Computed values

Formula  Case  Theory  Remark  Mean length of the stretching bonds [Å]  Cartesian force constant between the bond's two atoms (along the bond) [eV/Å²]
(101) surface of α-cristobalite SiO₂ with 4.9 Q³ silanols/nm²  band of the C-C stretch of CH bonded to two C and Zr (the lower in wavenumber of 2 such; one mode per cell) at the reacting site after the step O-SiMe3* + ZrCp(NMe2)3 → O-Zr(C5H5)(NMe2)2* + SiMe3(NMe2) (earlier: SiMe3(NMe2) binds at O-H and loses NMe2 as HNMe2), 1.6 nm² surface cell  r2SCAN+rVV10  the product may have lower forms  1.415  29.0